Calculated properties

- tetragonal YRuPdSi2 [I-4m2], Pb_{Si}, site fraction 1/10: HSE06 substitution energy 2.6 eV
- orthorhombic La2AgZn4Ge3 [C222], Al_{Ge} (4-fold site), site fraction 1/9: HSE06 (remark: doubtful: it includes the strain energy of another functional's geometry) substitution energy 0.0 eV